DFT results

formula & symmetry & case & theory & remark & result \\
\hline
monoclinic HfO2 & P21/c & Si on Hf's site next to interstitial F, charge -1 & DFT (r2SCAN) & such values missed their lab check & initial-state O 1s binding-energy shift from the perfect crystal (mean over 2 atoms 2.0 Å from the defect's centre, the lower in value of 2 sorts there) 0.73 eV; initial-state O 1s binding-energy shift from the perfect crystal (one atom 2.0 Å from the defect's centre, the higher in value of 2 sorts there) 0.78 eV; initial-state O 1s binding-energy shift from the perfect crystal (one atom 2.6 Å from the defect's centre) -0.99 eV; initial-state O 1s binding-energy shift from the perfect crystal (one atom 2.7 Å from the defect's centre, the lower in value of 2 sorts there) -1.05 eV; initial-state O 1s binding-energy shift from the perfect crystal (mean over 2 atoms 2.7 Å from the defect's centre, the higher in value of 2 sorts there) -0.94 eV; initial-state O 1s binding-energy shift from the perfect crystal (one atom 3.7 Å from the defect's centre, the lower in value of 2 sorts there) -0.38 eV \\
InGaZnO$_4$ in the amorphous phase & - & Zn atom (with a share of the trapped electrons; neighbours O at 2.01, 2.02, 2.20 and 2.35 Å; nearest metal Zn at 2.38 Å; 4.31 Å from the defect) at interstitial H (charge -1; as a hydroxyl; nearest metals Zn at 2.5 Å, Ga at 2.7 Å, Zn at 2.7 Å, In at 2.8 Å and Zn at 2.8 Å) & LAK ΔSCF on r2SCAN geometries & not checked against measurements; a learned potential made the glass; metals trap two of the electrons, and in HSE06 such forms are almost never as stable as charge +1; includes a lasting rearrangement of the glass; without the cell's charged background, about 0.2 eV higher per unit of positive charge & core-level Zn 2p binding-energy shift (relative to its element's mean in the defect-free film) 0.02 eV \\
bare (110) face of RuAl & - & intact adsorbed MeOH, coverage 1.00 per nm² & r2SCAN on r2SCAN+rVV10 geometries & - & work function with the adsorbate 3.97 eV \\
amorphous Ti$_{42}$C$_{17}$N$_{41}$ with one Ti atom replaced by Ag & - & mean over sites & RPBE on r2SCAN geometries & not checked against measurements; a learned potential made the glass; some hops differ from the host atom's; only 2 sites gave a value; sites were chosen for an easy hop of the host's atom & binding energy to a neighbouring Ti vacancy (positive if they attract) 0.83 eV \\
β-Si$_3$N$_4$(0001) with NH$_2$ and NH coverages of 6.0 and 6.0 nm⁻² & - & band of the bend of NH bonded to Mo and N (the lower in wavenumber of 2 such; one mode per cell) at the reacting site after the step N-MoF5* + N2H4 → N-MoF4(NHNH2)* + HF (earlier: MoF6 binds at N-H and loses F as HF; one surface proton had also moved), 1.5 nm² cell & DFT (PBEsol) & not checked against measurements; the product may have lower forms; less sure, as it couples to atoms that were held; rough, from few k-points & infrared intensity (per cell, summed over both in-plane directions) 14 km/mol \\
gas-phase silylation reaction MoO$_2$Cl$_2$ + Si$_2$H$_6$ → MoO$_2$(SiH$_3$)Cl + SiH$_3$Cl & - & - & ωB97M-V//ωB97X-D3(BJ) & not checked against measurements; DFT didn't confirm the whole path; part of the path wasn't followed, so the barrier may be higher & transition-state enthalpy at 298 K (relative to the separated reactants, singlet path) 119.7 kJ/mol \\
isolated neutral Br–In atom pair & - & lowest electronic state found, head-on collision, by centre-of-mass energy & scalar-relativistic Hartree-Fock & not checked against measurements & distance of closest approach (at 1000 eV) 0.668 Å; distance of closest approach (at 3000 eV) 0.4721 Å \\
diamond (C) & - & Li in an interstitial position ($\mathrm{Li_{i}}$), charge -1 & DFT (r2SCAN) & - & distance from Li to C (the 6th to 7th nearest C) 1.83 Å; stretching force constant between Li and C (the 6th to 7th nearest C) 7.1 eV/Å²; distance from Li to C (the 8th to 9th nearest C) 1.89 Å; stretching force constant between Li and C (the 8th to 9th nearest C) 5.1 eV/Å² \\
4H-SiC & - & B on the C site next to a C interstitial ($\mathrm{B_{C}}$–$\mathrm{C_{i}}$), 4H polytype, charge 0, spin 1/2, on the quasi-cubic site of C, about Cs symmetry, nucleus: C with 4 Si at 1.85 to 1.89 Å, 2.8 Å from the atom with the most spin, mean of 2 alike & r2SCAN on HSE06 geometries & this charge is never the stable one & net spin on the atom (in its Voronoi cell) 0.019 electrons \\
reaction Zn(dmap)* → Zn* + dmap* on Ni(111) & - & dmap: 1-dimethylamino-2-propoxide & harmonic transition-state theory on optB88-vdW//rev-vdW-DF2 & the same calculation in rev-vdW-DF2 missed its lab check on barriers & log10 of the forward rate constant in s⁻¹ (200 °C) 7.1; log10 of the forward rate constant in s⁻¹ (300 °C) 8.1; log10 of the forward rate constant in s⁻¹ (400 °C) 8.8; log10 of the backward rate constant in s⁻¹ (300 °C, per site at unit coverages) 7.1 \\
perovskite-type SrHfO$_3$ with 1 Hf and 1 vacancy, both on the Sr sublattice, per 8 formula units & - & lowest arrangement found, stress-free, space group Pmm2 & DFT (PBEsol) & not checked against measurements & lowest zone-center optical phonon (39-atom cell, no LO-TO splitting) 46 cm-1; highest zone-center optical phonon (39-atom cell, no LO-TO splitting) 828 cm-1 \\
interstitial oxygen in amorphous In$_2$O$_3$ & - & at a site where it rests at charge 0 as a peroxide ion, with O bonded to In at 2.13 Å, In at 2.32 Å, and O bonded to In at 2.18 Å, In at 2.20 Å, In at 2.47 Å & DFT (r2SCAN) & a learned potential made the glass; not checked against measurements, and a related check on crystals missed; the RPA puts such levels lower in energy; one site in one model & transition level below conduction band (0/-2) 0.82 eV \\